Calculated properties

r2SCAN predicts that Ni6PtCo2Fe3 [Pm] has a density of states within about 0.4 eV of the Fermi level of 0.795 states/eV per atom, a spin polarisation near the Fermi level of -62.01 %, a largest spin moment on one atom of 3.106 μB and an energy of mixing from FePtNi2 and FeCoNi2 in the Pm structure of 9.926 meV/atom.
r²SCAN+SOC gives a neutral Ti antisite on the Ta site (site 1 of 2) in TiTa2C3 [P-3m1] (relative to the pure elements, supercell of 48 atoms) a defect formation energy of -1.11 eV.
r2SCAN predicts that an Al substitutional on Ge in orthorhombic MnGeN2 (substitution level 1/8) has a lattice constant a of 5.471 Å, a lattice constant b of 6.615 Å, a lattice constant c of 5.182 Å, a mean distance from the doped site to its 4 nearest neighbours of 1.877 Å and a change in volume per atom of -0.967 %.
HSE06 predicts that a Sb substitutional on Te in SnCu2MgTe4 [P-42m] (substitution level 1/16) has a density of states within about 0.4 eV of the Fermi level of 0.216 states/eV per atom.
vdW-DF-cx predicts that InBi2O4F (010) [C2/m] (film 6.8 angstroms in thickness) (remark: doubtful: it includes the strain energy of another functional's geometry) has a surface energy of 1.22 J/m².
PET-MAD-S 1.6 (machine-learned potential) gives Cl substituting for Te in ScSbTe [I4/mmm] (1 in 10) a substitution energy of -0.98 eV.
PBEsol gives a neutral Pa-site vacancy in Pa3P4 [I-43d] (in the protactinium-rich limit, using a cell of 28 atoms) a defect formation energy of 4.32 eV.
PET-MAD-S 1.6 (machine-learned potential) gives a Ta substitutional on Cu in SnCu3 [P6_3/mmc] (substitution level 1/18) a substitution energy of 1.01 eV.
optB88-vdW gives a Ga substitutional on Zn (next to 8 Mg and 4 Zn) in Zn3Mg5 [C2/m] (substitution level 1/12) (remark: doubtful: it includes the strain energy of another functional's geometry) a substitution energy of 0.02 eV.
PBEsol gives a Na substitutional on Ca in a sheet of CaS2O6 (substitution level 1/4) a substitution energy of 5.15 eV.
PBEsol gives a F substitutional on O (5-fold site) in Cu2MgO3 [Pmmn] (8.33% F-doped) a density of states within about 0.4 eV of the Fermi level of 0.385 states/eV per atom.
PBEsol predicts that Na5RbAs2 [Immm] (remark: without LO-TO splitting) has a top optical phonon of 238 cm⁻¹.
PBEsol gives a Cd substitutional on Al (site 1 of 5) in Al5Ga3N7P [P3m1] (substitution level 1/15) a substitution energy of 3.47 eV.
MS-PBEl predicts that Pt3SnSe8 [P-3m1] has a density of states within about 0.4 eV of the Fermi level of 0.138 states/eV per atom.
SCAN+rVV10 gives the (100) surface of RuNbO4 [P-421m] (9.6 Å film) an ionization potential of 6.42 eV.
r2SCAN gives a neutral Ga-site vacancy (next to 2 P and 2 Sb) in Ga8P5Sb3 [R3] (relative to the pure elements, supercell of 32 atoms) a defect formation energy of 2.09 eV.
HSE06 predicts that a Sb substitutional on Rh in RhNb [P4/mmm] (substitution level 1/16) (remark: doubtful) has a substitution energy of -0.21 eV.
HSE06 gives Ga substituting for In (next to 3 Pd, 2 Pt and 6 Ti) in Ti2PtPdIn2 [P-6m2] (1 in 12) a density of states within about 0.4 eV of the Fermi level of 0.484 states/eV per atom.
MS-PBEl gives Ti6C2N [P42/mnm] (remark: doubtful: it includes the strain energy of another functional's geometry) an energy of formation of -0.89 eV per atom.
OFR2 gives an I substitutional on Se in Pd5Se2 [P-1] (substitution level 1/8) a density of states within about 0.4 eV of the Fermi level of 0.660 states/eV per atom.
r2SCAN predicts that a neutral Si-site vacancy (next to 2 Mo, 6 Si, 2 Ta and 2 Ti) in TaMo2TiSi4 [Pmm2] (32 atoms per supercell) has a mean outward shift of the defect site's first shell of neighbours of -0.113 Å and a largest shift of a host atom of 0.610 Å.
r2SCAN gives a Sn substitutional on Ta in MoNb4Ta2C7 [R-3m] (25% Sn-doped) a lattice constant a of 3.163 Å, a lattice constant c of 54.45 Å, a mean distance from the doped site to its 6 nearest neighbours of 2.325 Å and a change in volume per atom of 1.405 %.
SOGGA11 predicts that ZnTiHfN [Cmcm] has an energy of formation of -1.10 eV per atom.
MACE-MPA-0 (machine-learned potential) gives RhSrAs [P2_13] a shear modulus (Hill average) of 10.18 GPa, a Young's modulus (Hill average) of 29.21 GPa, an elastic constant C11 of 78.49 GPa, an elastic constant C12 of 72.34 GPa, an elastic constant C44 of 21.35 GPa and a Poisson's ratio (Hill average) of 0.435.